Computed values

- gaseous SnH2(CO), name: carbonyldihydridotin: binary-encounter-Bethe (BEB) theory on Hartree-Fock orbitals with an ωB97M-V threshold (remark: not checked against measurements) k$_{iz}$ (Maxwellian, T$_{e}$ = 2 eV) 5.9e-16 m³/s, k$_{iz}$ (Maxwellian, T$_{e}$ = 3 eV) 3.5e-15 m³/s, k$_{iz}$ (Maxwellian, T$_{e}$ = 5 eV) 1.7e-14 m³/s, k$_{iz}$ (Maxwellian, T$_{e}$ = 10 eV) 7e-14 m³/s
- gaseous PH2(OH), name: hydroxyphosphine: binary-encounter-Bethe (BEB) theory on Hartree-Fock orbitals with an ωB97M-V threshold (remark: not checked against measurements) k$_{iz}$ (Maxwellian, T$_{e}$ = 2 eV) 1.6e-16 m³/s, k$_{iz}$ (Maxwellian, T$_{e}$ = 3 eV) 1.3e-15 m³/s, k$_{iz}$ (Maxwellian, T$_{e}$ = 5 eV) 7.9e-15 m³/s, k$_{iz}$ (Maxwellian, T$_{e}$ = 10 eV) 4e-14 m³/s
- gaseous Si(CF3)2, name: bis(trifluoromethyl)silicon: binary-encounter-Bethe (BEB) theory on Hartree-Fock orbitals with an ωB97M-V threshold (remark: not checked against measurements) k$_{iz}$ (Maxwellian, T$_{e}$ = 2 eV) 1.1e-16 m³/s, k$_{iz}$ (Maxwellian, T$_{e}$ = 3 eV) 9.4e-16 m³/s, k$_{iz}$ (Maxwellian, T$_{e}$ = 5 eV) 7.1e-15 m³/s, k$_{iz}$ (Maxwellian, T$_{e}$ = 10 eV) 4.7e-14 m³/s
- gaseous Cu(nacnac)(CO), name: carbonyl(N,N'-dimethyl-2,4-pentanediiminato)copper: binary-encounter-Bethe (BEB) theory on Hartree-Fock orbitals with an ωB97M-V threshold (remark: not checked against measurements; Hartree-Fock's electronic state may differ from DFT's) k$_{iz}$ (Maxwellian, T$_{e}$ = 2 eV) 1.2e-15 m³/s, k$_{iz}$ (Maxwellian, T$_{e}$ = 3 eV) 6.5e-15 m³/s, k$_{iz}$ (Maxwellian, T$_{e}$ = 5 eV) 3.4e-14 m³/s, k$_{iz}$ (Maxwellian, T$_{e}$ = 10 eV) 1.6e-13 m³/s
- gaseous Pt(CO)2(NCMe), name: (acetonitrile)dicarbonylplatinum: binary-encounter-Bethe (BEB) theory on Hartree-Fock orbitals with an ωB97M-V threshold (remark: not checked against measurements; Hartree-Fock's electronic state may differ from DFT's) k$_{iz}$ (Maxwellian, T$_{e}$ = 2 eV) 8.2e-16 m³/s, k$_{iz}$ (Maxwellian, T$_{e}$ = 3 eV) 4.9e-15 m³/s, k$_{iz}$ (Maxwellian, T$_{e}$ = 5 eV) 2.6e-14 m³/s, k$_{iz}$ (Maxwellian, T$_{e}$ = 10 eV) 1.2e-13 m³/s
- gaseous Lu(OH)3, name: trihydroxolutetium: binary-encounter-Bethe (BEB) theory on Hartree-Fock orbitals with an ωB97M-V threshold (remark: not checked against measurements; Hartree-Fock's electronic state may differ from DFT's) k$_{iz}$ (Maxwellian, T$_{e}$ = 2 eV) 1.3e-16 m³/s, k$_{iz}$ (Maxwellian, T$_{e}$ = 3 eV) 1.3e-15 m³/s, k$_{iz}$ (Maxwellian, T$_{e}$ = 5 eV) 9.6e-15 m³/s, k$_{iz}$ (Maxwellian, T$_{e}$ = 10 eV) 5.5e-14 m³/s
- gaseous TaHCl, name: chlorohydridotantalum: binary-encounter-Bethe (BEB) theory on Hartree-Fock orbitals with an ωB97M-V threshold (remark: not checked against measurements; Hartree-Fock's electronic state may differ from DFT's; a ground state's spin is unsure) k$_{iz}$ (Maxwellian, T$_{e}$ = 2 eV) 5.6e-16 m³/s, k$_{iz}$ (Maxwellian, T$_{e}$ = 3 eV) 3.5e-15 m³/s, k$_{iz}$ (Maxwellian, T$_{e}$ = 5 eV) 1.8e-14 m³/s, k$_{iz}$ (Maxwellian, T$_{e}$ = 10 eV) 7.9e-14 m³/s
- gaseous Co(allyl)(CO)3, name: (allyl)tricarbonylcobalt: binary-encounter-Bethe (BEB) theory on Hartree-Fock orbitals with an ωB97M-V threshold (remark: not checked against measurements; its ionization threshold is unsure; Hartree-Fock's electronic state may differ from DFT's) k$_{iz}$ (Maxwellian, T$_{e}$ = 2 eV) 6.2e-16 m³/s, k$_{iz}$ (Maxwellian, T$_{e}$ = 3 eV) 3.5e-15 m³/s, k$_{iz}$ (Maxwellian, T$_{e}$ = 5 eV) 1.9e-14 m³/s, k$_{iz}$ (Maxwellian, T$_{e}$ = 10 eV) 1e-13 m³/s
- gaseous Ti(NH2)2, name: diamidotitanium: binary-encounter-Bethe (BEB) theory on Hartree-Fock orbitals with an ωB97M-V threshold (remark: not checked against measurements; Hartree-Fock's electronic state may differ from DFT's) k$_{iz}$ (Maxwellian, T$_{e}$ = 2 eV) 7.9e-16 m³/s, k$_{iz}$ (Maxwellian, T$_{e}$ = 3 eV) 4e-15 m³/s, k$_{iz}$ (Maxwellian, T$_{e}$ = 5 eV) 1.8e-14 m³/s, k$_{iz}$ (Maxwellian, T$_{e}$ = 10 eV) 7.7e-14 m³/s
- gaseous PCl, name: phosphorus monochloride: binary-encounter-Bethe (BEB) theory on Hartree-Fock orbitals with an ωB97M-V threshold (remark: not checked against measurements) k$_{iz}$ (Maxwellian, T$_{e}$ = 2 eV) 3e-16 m³/s, k$_{iz}$ (Maxwellian, T$_{e}$ = 3 eV) 2.1e-15 m³/s, k$_{iz}$ (Maxwellian, T$_{e}$ = 5 eV) 1.2e-14 m³/s, k$_{iz}$ (Maxwellian, T$_{e}$ = 10 eV) 5.5e-14 m³/s
- gaseous GeMe3(OPh), name: trimethyl(phenoxy)germane: binary-encounter-Bethe (BEB) theory on Hartree-Fock orbitals with an ωB97M-V threshold (remark: not checked against measurements) k$_{iz}$ (Maxwellian, T$_{e}$ = 2 eV) 7.9e-16 m³/s, k$_{iz}$ (Maxwellian, T$_{e}$ = 3 eV) 5.5e-15 m³/s, k$_{iz}$ (Maxwellian, T$_{e}$ = 5 eV) 3.3e-14 m³/s, k$_{iz}$ (Maxwellian, T$_{e}$ = 10 eV) 1.7e-13 m³/s
- gaseous BrO2, name: bromine dioxide: binary-encounter-Bethe (BEB) theory on Hartree-Fock orbitals with an ωB97M-V threshold (remark: not checked against measurements; its ionization threshold is unsure) k$_{iz}$ (Maxwellian, T$_{e}$ = 2 eV) 5.6e-17 m³/s, k$_{iz}$ (Maxwellian, T$_{e}$ = 3 eV) 5.8e-16 m³/s, k$_{iz}$ (Maxwellian, T$_{e}$ = 5 eV) 4.8e-15 m³/s, k$_{iz}$ (Maxwellian, T$_{e}$ = 10 eV) 3e-14 m³/s